Calculated properties

formula	symmetry	case	functional	average volume per atom [Å3/atom]
TaNb2VO10	P-4	-1.2% biaxial strain in the (001) plane	MACE-MPA-0 (machine-learned potential)	14